formula	theory	in-plane (ab) hole effective mass [mₑ]	effective hole mass along the crystallographic c axis [mₑ]
skutterudite Co2Ge3S3	DFT (r2SCAN)	0.31	0.28